Calculated properties

As measured, Rh2O3 (R-3c) has a density of 8.2 g/cm³ (hexagonal, 298 K). With r2SCAN, we obtain for alpha-Rh2O3 a D_calc of 7.97 g/cm3, an E_compound − E_competing phases of 7 meV/atom and an E_coh of 4.77 eV per atom.
Calculations on LiYRh4 [P6_3mc] with r2SCAN yield a mean atomic volume of 16 Å³/atom.